## zirconium trisulfide, 2D slab
PBE results
EA: 4.85 eV

## ordered Mg0.5Zn0.5O in P4/mmm, tetragonal, (110)-oriented surface, 10.7-Å-thick slab
PBE0@PBE results
EA: 2.76 eV

## ordered Cd0.5Hg0.5S in P3m1, trigonal, (11-20)-oriented surface, 8.3-Å-thick slab
r²SCAN+rVV10 results
EA: 4.46 eV

## Sr2PdO3, slab cut parallel to the (001) plane, ca. 13 Å thick, outermost strontium exchanged for calcium
optB88-vdW results
EA: 3.13 eV

## tin disulfide, 2D slab
PBE results
EA: 5.06 eV

## tetragonal silicon disulfide in I-42d, tetragonal, (110)-oriented surface, 13.3-Å-thick slab
PBE0@PBE results
EA: 3.63 eV

## ordered TiPtGe0.5Si0.5 in R3m, rhombohedral, (11-20)-oriented surface, 8.3-Å-thick slab
LDA results
EA: 4.42 eV

## BaH2 in Pnma, (010) surface, 8.2 Å film
r2SCAN results
EA: 0.78 eV

## alpha-quartz silica, (0001)-oriented surface, 9.2-Å-thick slab
PBEsol results
EA: 4.78 eV
lab value: SiO2 (amorphous): electron affinity 0.9 eV (300 K, approximate)

## orthorhombic tantalum(V) nitride, (001)-oriented surface, 10.3-Å-thick slab
PBE results
EA: 3.59 eV

## LiPS3 in C2/m, monoclinic, (110)-oriented surface, 5.6-Å-thick slab
vdW-DF2 results
EA: 4.32 eV

## ordered NbWTe1.5Se2.5, 2D slab
HSE03 results
remark: doubtful: the step to a band edge, which was taken from another method's bands, may not hold here
EA: 5.28 eV

## BiSb3Te6 in Pm, sheet, 1 layer
PBE+D3(BJ) results
EA: 4.21 eV

## ordered PbZr0.5Ti0.5O3 in Amm2, orthorhombic, (010)-oriented surface, 16.0-Å-thick slab
HSEsol results
EA: 2.80 eV

## α-LiAlO2 in R-3m, (11-20) surface, 8.5 Å film
r2SCAN results
EA: 1.98 eV

## ε-indium sulfide, (0001)-oriented surface, 11.7-Å-thick slab
PBEsol results
EA: 5.94 eV

## 4H-gallium selenide, 2D slab, 1L
LDA results
EA: 4.10 eV
lab value: GaSe (phase not stated): electron affinity 3.35 eV

## antifluorite sodium sulfide in Fm-3m, cubic, (111)-oriented surface, 7.5-Å-thick slab
LAK results
EA: 1.35 eV

## lithium zinc phosphide in F-43m, cubic, (110)-oriented surface, 14.2-Å-thick slab
PBE+D3(BJ) results
EA: 2.99 eV

## ordered InSbSe1.5Te1.5 in Cm, monoclinic, 2D slab, N = 2 layers
HSE06@PBE results
EA: 4.78 eV

## Ga2AlAs3 in Imm2, (010) surface, 12.2 Å film
PBE+D3 results
EA: 4.09 eV

## pyrite-type zinc diselenide in Pa-3, cubic, (110)-oriented surface, 4.4-Å-thick slab
PBE0@PBE results
EA: 3.56 eV

## Si2AsP, sheet
PBE results
remark: doubtful
EA: 3.87 eV

## In6TeSSe4 in Cm, monoclinic, 2D slab, N = 2 layers
PBEsol+D3(BJ) results
remark: doubtful
EA: 4.26 eV